Computed values

At the r²SCAN level, a (130)-oriented surface of orthorhombic Ta₃CoB₃ (Cmcm, no. 63) shows an electron work function of 4.6 eV.
According to r²SCAN, orthorhombic Fe₃Pt₅ (Ibam, no. 72) has a formation energy of -0.3 eV per atom.
At the r2SCAN+U level, tetragonal TiRuO₄ (I4₁/a, no. 88) shows an atomic volume of 11 Å3/atom.
According to r²SCAN, Sr2ZrSe4 (P63/mmc) has a formation energy of -1.8 eV per atom.
According to r²SCAN, monoclinic Pt₃AgO (P2/m, no. 10) has a calculated bandgap energy of 0.0 eV.
According to r²SCAN, rhombohedral InTiN₂ (R3̄m, no. 166) has a formation energy of -0.7 eV per atom.
At the r2SCAN+rVV10 level, HfZrSnO5 (P21/c) shows an atomic volume of 13 Å3/atom.
According to PBEsol, Mn2B5 (P63/mmc) has a net magnetic moment μ of 0.0 μB per atom.
According to HSE06, rhombohedral PrCuO₃ (R3̄c, no. 167) has a mass density of 7.44 g/cm^3 and an energy relative to competing phases of 75 meV atom⁻¹.
According to the learned potential PET-MAD, at its own relaxed structure and not DFT's, orthorhombic La₃Ge₂ (Cmmm, no. 65) has a mean atomic volume of the MLFF-optimized structure of 28.49 Å3/atom, a ML-potential energy of formation for structures optimised with the same potential of -0.793 eV per atom and a formation energy with respect to competing phases, with relaxations and energies from the same ML interatomic potential of 110 meV atom⁻¹.
At the r2SCAN+rVV10 level, monoclinic VSCl (C2/m, no. 12) shows a shear modulus G of 20 GPa and a Young's modulus E of 50 GPa.
According to derived from the RPA on the spins' coupling (on r2SCAN+U's orbitals), monoclinic LiV₃OF₁₁ (P2₁, no. 4) (remark: too small to rank the orders) has a RPA stabilization energy of the lowest antiferro- or ferrimagnetic order over FM of 2 meV per magnetic atom.